DFT results

scheelite-type RbReO4
functional: r2SCAN
net moment: 0.0 μB per atom